First-principles data

K₃Ca(AsO₄)₂ (space group C2/m) by r2SCAN shifted to the HSE06 gap → long-wavelength refractive index 1.71, electronic part of the relative permittivity (ε_el) 2.94, refractive index at a wavelength of 589 nm 1.80, long-wavelength Δn 0.265, birefringence value (Δn) at λ = 589 nm 0.438, direct absorption edge (α = 1 μm⁻¹) 2.89 eV
Ca₅PaN₅ (space group C2/m) by HSE → calculated band gap 0.8 eV